The reaction N-H* + Ta(NtBu)(NEt2)3 → N-Ta(NHtBu)(NEt2)3* (addition across a double bond) on β-Si3N4(0001) terminated with 6.0 NH2 and 6.0 NH groups per nm² (1.50 nm² cell) was studied in r2SCAN+rVV10 (remark: charges from the smooth valence density), where its total Bader charge of the atoms that came from the gas (at the transition state) equals 0.16 e and its total Bader charge of the atoms that came from the gas (with the products adsorbed) equals 0.20 e.
Within r2SCAN+rVV10, the etch step CF4(g) → CF3 (on 1 Al and 1 O) + F (on 1 Al) (CF4 breaking its C-F bond) on bare amorphous Al2O3 (1.11 nm² cell) (remark: one patch of a glass that a learned potential made; charges from the smooth valence density) is found to have a total Bader charge of the atoms that came from the gas (at the transition state) of -0.21 e and a total Bader charge of the atoms that came from the gas (with the products adsorbed) of -0.32 e.